Within PBEsol, the (11-20) face of Al₆Cu₃Co (P3m1, No. 156) (film thickness 8.1 Å) is found to have a work function of 4.6 eV.

Within HSE06, the (1 1 0) face of PdCoFeMn (P4mm, No. 99) (film thickness 7.7 Å) is found to have a work function of 4.3 eV.

Within LDA, the (11-20) face of Ru₃Mo₂W (P-6m2, No. 187) (film thickness 8.2 Å) is found to have a work function of 4.5 eV.

The (11-20) face of CuYSi (P-6m2, No. 187) (film thickness 12.2 Å) was studied in r2SCAN, where its work function equals 4.0 eV.